First-principles data

In<sub>4</sub>PN<sub>2</sub>Sb [P-4m2, #115] / PBEsol+D3(BJ) / E<sub>form</sub>: 0.1 eV/atom
ordered Mg<sub>0.5</sub>Zn<sub>0.5</sub>Se [R3m, #160] / GAM (remark: without LO-TO splitting) / highest optical phonon frequency at Γ: 273 cm-1
Nb2Pb [I4/mmm] / DFT-r2SCAN / crystallographic density D<sub>x</sub>: 10.94 g/cm^3 / ⟨d<sub>NN</sub>⟩: 2.920 angstrom / unit cell dimension a: 3.586 angstrom / c lattice constant: 9.278 angstrom / ⟨d⟩ from the Nb site to its 14 NNs: 3.158 angstrom
NiFeHfSi<sub>2</sub> [I-4m2, #119] / DFT-r2SCAN / cell volume per atom: 13 Å^3/atom